DFT results

We ran DFT (r2SCAN) on Rh2Sc3Ti (space group P4mm) and found that its density is 5.812 g/cm3, its average nearest-neighbor distance is 2.734 Å, its unit-cell parameter a is 3.176 Å, its unit-cell parameter c is 11.00 Å and its mean radius of the first coordination shell around the scandium site is 3.108 Å.